DFT results

crystal  space group  case  theory  mean outward shift of the defect site's first shell of neighbours [Å]  largest shift of a host atom [Å]
Zn7S4Te3  R3m  neutral vacancy on the S sublattice (site 2 of 4), 42-atom host supercell  r²SCAN  -0.139  0.704
Zn2MgS3  I-4m2  neutral vacancy on the Mg sublattice, 30-atom host supercell  r²SCAN  -0.093  0.139
BiLaLi2Se4  P2/m  neutral vacancy on the La sublattice, 32-atom host supercell  GGA-PBEsol  0.076  0.151
MgRb2CsBr5  Immm  neutral Rb antisite on the Cs site, 36-atom host supercell  HSE  -0.025  0.207
CuSr2LiO4  P4/mmm  neutral Cu antisite on the Li site, 32-atom host supercell  r²SCAN  -0.096  0.096
SnCuAg2  P4/mmm  neutral vacancy on the Cu sublattice, 32-atom host supercell  r²SCAN  0.007  0.059
TiZr2GeO8  Cmm2  neutral vacancy on the Zr sublattice (site 2 of 2), 24-atom host supercell  HSE  0.184  0.626
ordered AlP0.25As0.75  R3m  neutral P antisite on the As site (site 1 of 3), 32-atom host supercell  r²SCAN  -0.053  0.065
ordered InP0.25As0.5Sb0.25  P-4m2  neutral vacancy on the P sublattice, 32-atom host supercell  r²SCAN  -0.203  0.235
LaPt3Sn  P4mm  neutral La vacancy, 30-atom cell  r²SCAN  -0.061  0.096
ordered In0.625Ga0.375Se0.5S0.5  P3m1  neutral vacancy on the In sublattice (site 1 of 5), 48-atom host supercell  rVV10  -0.472  1.794
Al3Zn4La2Si  P-4m2  neutral vacancy on the Al sublattice (5-fold site), 40-atom host supercell  r²SCAN  -0.237  0.280
SrMgPt2Zn  I-4m2  neutral Zn-on-Mg antisite, 25-atom cell  r²SCAN  -0.023  0.061
Al2In2NP3  P3m1  neutral N antisite on the P site (next to 4 Al), 32-atom host supercell  r²SCAN  -0.317  0.370
La8As3P3N  R-3m  neutral As antisite on the P site, 30-atom host supercell  r²SCAN  0.032  0.032
AuCo2Zr2  P4/mbm  neutral vacancy on the Co sublattice, 30-atom host supercell  GGA-PBEsol  -0.026  0.127
WNb2Se2Te4  P3m1  neutral W antisite on the Te site (site 3 of 4), 36-atom host supercell  r2SCAN+rVV10  -0.194  0.203
Sn3PtBa  I4mm  neutral vacancy on the Pt sublattice, 25-atom host supercell  r²SCAN  -0.051  0.074
MgLa2Cu3Zn4  P-4m2  neutral Cu-on-Zn antisite (site 1 of 3), 40-atom cell  r²SCAN  -0.008  0.038
In3ZnPd4Ba2  C222  neutral vacancy on the Pd sublattice (site 2 of 3), 30-atom host supercell  r²SCAN  -0.133  0.156
AlPtLu  Pnma  neutral vacancy on the Lu sublattice, 24-atom host supercell  r²SCAN  -0.003  0.149
BiCu3O4  Pm-3n  neutral vacancy on the Bi sublattice, 32-atom host supercell  r²SCAN  0.050  0.091
Co3FeMg2  R-3m  neutral Co antisite on the Fe site, 24-atom host supercell  r²SCAN  0.000  0.012
GaNi3Ca2Ge4  P-4m2  neutral vacancy on the Ni sublattice (4-fold site), 30-atom host supercell  r²SCAN  0.129  0.176